rhombohedral Sb2Te3 (R-3m), Ge on Te's site, on the 6c site with 3 Sb neighbours at a mean 3.00 Å, with the pure elements as reservoirs by r²SCAN+rVV10 with HSE06 band edges (remark: an unsure finite-size correction; not checked against measurements) -> formation energy with the Fermi level at midgap 0.91 eV, most stable charge state with the Fermi level at midgap -2 e
cubic CeO₂, interstitial H, Δμi = 0 for all elements, relative to the elemental phases by HSE06 hybrid DFT (remark: not checked against measurements) -> formation energy with the Fermi level at midgap -0.40 eV, most stable charge state with the Fermi level at midgap 1 e, defect formation energy of the +1 charge state for EF at the valence band edge -2.21 eV, defect formation energy of the 0 charge state for EF at the valence band edge 0.71 eV
β-Si₃N₄ (P6₃/m), Pd replacing Si, Δμi = 0 for all elements, relative to the elemental phases by HSE06 hybrid DFT (remark: a hybrid suits this metal reservoir poorly; not checked against measurements) -> formation energy with the Fermi level at midgap 7.55 eV, most stable charge state with the Fermi level at midgap -2 e, defect formation energy of the +1 charge state for EF at the valence band edge 8.85 eV, defect formation energy of the 0 charge state for EF at the valence band edge 9.22 eV, defect formation energy of the -1 charge state for EF at the valence band edge 10.65 eV, defect formation energy of the -2 charge state for EF at the valence band edge 13.31 eV
α-Al2O3 (R-3c), Bi on Al's site, in the growth that favours it most, with chemical potentials relative to the elements of -1.77 eV for Bi and -6.62 eV for Al by r²SCAN with HSE06 band edges (remark: not checked against measurements) -> formation energy with the Fermi level at midgap 4.27 eV
rutile SnO2 (P42/mnm), Y on Sn's site, with the pure elements as reservoirs by r²SCAN with HSE06 band edges (remark: not checked against measurements) -> formation energy with the Fermi level at midgap -2.71 eV, most stable charge state with the Fermi level at midgap -1 e
c-BN, Cl replacing N, Δμi = 0 for all elements, relative to the elemental phases by HSE06 hybrid DFT (remark: not checked against measurements) -> formation energy with the Fermi level at midgap 9.24 eV, most stable charge state with the Fermi level at midgap 2 e, defect formation energy of the +2 charge state for EF at the valence band edge 3.45 eV, defect formation energy of the +1 charge state for EF at the valence band edge 7.96 eV, defect formation energy of the 0 charge state for EF at the valence band edge 13.02 eV, defect formation energy of the -1 charge state for EF at the valence band edge 18.54 eV
zincite (ZnO), interstitial Pt, Δμi = 0 for all elements, relative to the elemental phases by r²SCAN with HSE06 band edges (remark: a lower state may be missing; not checked against measurements) -> formation energy with the Fermi level at midgap 4.62 eV, most stable charge state with the Fermi level at midgap 2 e
C (Fd-3m), Mg on C's site, with the pure elements as reservoirs by HSE06 hybrid DFT (remark: not checked against measurements) -> formation energy with the Fermi level at midgap 11.15 eV, most stable charge state with the Fermi level at midgap -1 e, defect formation energy of the +1 charge state for EF at the valence band edge 10.37 eV, defect formation energy of the 0 charge state for EF at the valence band edge 11.73 eV, defect formation energy of the -1 charge state for EF at the valence band edge 13.80 eV, defect formation energy of the -2 charge state for EF at the valence band edge 16.75 eV
GeAsSe (Pnna), interstitial Co, with the pure elements as reservoirs by HSE06 hybrid DFT (remark: a lower state may be missing; a hybrid suits this metal reservoir poorly; not checked against measurements) -> formation energy with the Fermi level at midgap 0.32 eV, most stable charge state with the Fermi level at midgap 1 e, defect formation energy of the +2 charge state for EF at the valence band edge -1.70 eV, defect formation energy of the +1 charge state for EF at the valence band edge -0.84 eV, defect formation energy of the -1 charge state for EF at the valence band edge 3.13 eV
zincblende AlAs (F-43m), interstitial Li, Δμi = 0 for all elements, relative to the elemental phases by HSE06 hybrid DFT (remark: a lower state may be missing; not checked against measurements) -> formation energy with the Fermi level at midgap -0.47 eV, most stable charge state with the Fermi level at midgap 1 e, defect formation energy of the +1 charge state for EF at the valence band edge -1.52 eV
rhombohedral YOF (R-3m), Ta replacing Y, under the most favourable growth conditions for the dopant, Δμ_Ta = 0 eV and Δμ_Y = -3.03 eV relative to the elemental phases by r²SCAN with HSE06 band edges (remark: not checked against measurements) -> formation energy with the Fermi level at midgap 0.00 eV
β-Ga2O3 (C2/m), As on O's site, on the 4i site with 3 Ga neighbours at a mean 1.87 Å, with the pure elements as reservoirs by rev-vdW-DF2 with HSE06 band edges (remark: an unsure finite-size correction; not checked against measurements) -> formation energy with the Fermi level at midgap 5.73 eV, most stable charge state with the Fermi level at midgap 5 e
In₃AlAs₄ (P-43m), interstitial Cu, chemically ordered alloy, elemental reservoirs (Δμi = 0 for all species) by rev-vdW-DF2 with HSE06 band edges (remark: a lower state may be missing; not checked against measurements) -> formation energy with the Fermi level at midgap 0.94 eV, most stable charge state with the Fermi level at midgap 1 e
bixbyite In2O3 (Ia-3), vanadium (V, which isn't a vacancy) on In's site, on the 24d site with 6 O neighbours at a mean 2.19 Å, with the pure elements as reservoirs by r²SCAN with HSE06 band edges (remark: not checked against measurements) -> formation energy with the Fermi level at midgap -3.70 eV, most stable charge state with the Fermi level at midgap 2 e
alpha-quartz GeO₂, interstitial As, Δμi = 0 for all elements, relative to the elemental phases by rev-vdW-DF2 with HSE06 band edges (remark: a lower state may be missing; not checked against measurements) -> formation energy with the Fermi level at midgap 1.21 eV, most stable charge state with the Fermi level at midgap 1 e
rutile (TiO₂), In replacing Ti, Δμi = 0 for all elements, relative to the elemental phases by HSE06 hybrid DFT (remark: a lower state may be missing; a hybrid suits this metal reservoir poorly; not checked against measurements) -> formation energy with the Fermi level at midgap 5.74 eV, most stable charge state with the Fermi level at midgap -1 e, defect formation energy of the +1 charge state for EF at the valence band edge 7.13 eV, defect formation energy of the 0 charge state for EF at the valence band edge 7.19 eV, defect formation energy of the -1 charge state for EF at the valence band edge 7.44 eV
molybdenite (MoS₂) (P6₃/mmc), Mg replacing Mo, Δμi = 0 for all elements, relative to the elemental phases by r²SCAN+rVV10 with HSE06 band edges (remark: not checked against measurements) -> formation energy with the Fermi level at midgap 3.09 eV, most stable charge state with the Fermi level at midgap -1 e
periclase (MgO), Nb replacing Mg, Δμi = 0 for all elements, relative to the elemental phases by rev-vdW-DF2 with HSE06 band edges (remark: not checked against measurements) -> formation energy with the Fermi level at midgap 2.82 eV, most stable charge state with the Fermi level at midgap 2 e
ZrO₂ (P4₂/nmc), interstitial Pd, Δμi = 0 for all elements, relative to the elemental phases by rev-vdW-DF2 with HSE06 band edges (remark: a lower state may be missing; not checked against measurements) -> formation energy with the Fermi level at midgap 4.97 eV, most stable charge state with the Fermi level at midgap 2 e
GeSi3 (P-4m2), Au on Ge's site, an ordered alloy, with the pure elements as reservoirs by rev-vdW-DF2 with HSE06 band edges (remark: not checked against measurements) -> formation energy with the Fermi level at midgap 1.44 eV, most stable charge state with the Fermi level at midgap 0.00 e
cubic Y₂O₃ (Ia-3), interstitial W, Δμi = 0 for all elements, relative to the elemental phases by r²SCAN with HSE06 band edges (remark: a lower state may be missing; an unsure finite-size correction; not checked against measurements) -> formation energy with the Fermi level at midgap 4.36 eV, most stable charge state with the Fermi level at midgap 3 e
MgAl₂O₄ spinel, Hf replacing Mg, Δμi = 0 for all elements, relative to the elemental phases by HSE06 hybrid DFT (remark: a hybrid suits this metal reservoir poorly; not checked against measurements) -> formation energy with the Fermi level at midgap 0.04 eV, most stable charge state with the Fermi level at midgap 2 e, defect formation energy of the +2 charge state for EF at the valence band edge -7.14 eV, defect formation energy of the +1 charge state for EF at the valence band edge -1.30 eV, defect formation energy of the 0 charge state for EF at the valence band edge 5.41 eV
γ-InSe (R3m), interstitial Cu, with the pure elements as reservoirs by r²SCAN+rVV10 with HSE06 band edges (remark: a lower state may be missing; not checked against measurements) -> formation energy with the Fermi level at midgap 0.99 eV, most stable charge state with the Fermi level at midgap 1 e
α-AlF₃, Zr replacing Al, Δμi = 0 for all elements, relative to the elemental phases by r²SCAN with HSE06 band edges (remark: not checked against measurements) -> formation energy with the Fermi level at midgap -0.22 eV, most stable charge state with the Fermi level at midgap 1 e
monoclinic As₂Se₃ (P2₁/c), Na replacing As, 4e site, 3 × Se at avg. 2.42 Å, all Δμ = 0 vs. the pure elements by r²SCAN+rVV10 with HSE06 band edges (remark: not converged with the cell's size; not checked against measurements) -> formation energy with the Fermi level at midgap -0.84 eV, most stable charge state with the Fermi level at midgap 0.00 e
cubic SrTiO₃, Co replacing Ti, Δμi = 0 for all elements, relative to the elemental phases by HSE06 hybrid DFT (remark: a hybrid suits this metal reservoir poorly; not checked against measurements) -> formation energy with the Fermi level at midgap 6.76 eV, most stable charge state with the Fermi level at midgap -2 e, defect formation energy of the +3 charge state for EF at the valence band edge 6.47 eV, defect formation energy of the +2 charge state for EF at the valence band edge 6.91 eV, defect formation energy of the +1 charge state for EF at the valence band edge 7.36 eV, defect formation energy of the 0 charge state for EF at the valence band edge 7.84 eV
InAl₇N₈ (Cm), interstitial Ni, chemically ordered alloy, elemental reservoirs (Δμi = 0 for all species) by rev-vdW-DF2 with HSE06 band edges (remark: a lower state may be missing; not checked against measurements) -> formation energy with the Fermi level at midgap 4.35 eV, most stable charge state with the Fermi level at midgap 0.00 e
2H-WS₂, interstitial B, Δμi = 0 for all elements, relative to the elemental phases by HSE06 hybrid DFT (remark: a lower state may be missing; not checked against measurements) -> formation energy with the Fermi level at midgap 3.59 eV, most stable charge state with the Fermi level at midgap -1 e, defect formation energy of the +1 charge state for EF at the valence band edge 3.55 eV, defect formation energy of the 0 charge state for EF at the valence band edge 3.88 eV, defect formation energy of the -1 charge state for EF at the valence band edge 4.39 eV
GaAl₇N₈ (Cm), La replacing Al, ordered alloy, Wyckoff position 2a, coordinated by 4 N at an average distance of 1.90 Å, chemical potentials referenced to the elemental phases by rev-vdW-DF2 with HSE06 band edges (remark: not converged with the cell's size; not checked against measurements) -> formation energy with the Fermi level at midgap 3.36 eV, most stable charge state with the Fermi level at midgap 0.00 e
orthorhombic GeSe, O replacing Se, Δμi = 0 for all elements, relative to the elemental phases by rev-vdW-DF2 with HSE06 band edges (remark: not checked against measurements) -> formation energy with the Fermi level at midgap -1.30 eV, most stable charge state with the Fermi level at midgap 0.00 e
zinc-blende InAs (F-43m), interstitial Ag, with the pure elements as reservoirs by rev-vdW-DF2 with HSE06 band edges (remark: a lower state may be missing; not checked against measurements) -> formation energy with the Fermi level at midgap 0.86 eV, most stable charge state with the Fermi level at midgap 1 e
zinc-blende GaSb (F-43m), Ti on Ga's site, with the pure elements as reservoirs by rev-vdW-DF2 with HSE06 band edges (remark: an unsure finite-size correction; not checked against measurements) -> formation energy with the Fermi level at midgap 1.21 eV, most stable charge state with the Fermi level at midgap 0.00 e